Calculated properties

We ran r2SCAN on PdNiSi2 [Pmc21] (on the lattice of CoNiSi2) and found that its D(E) averaged from about 0.2 eV below to about 0.2 eV above E_F is 0.242 states/eV per atom.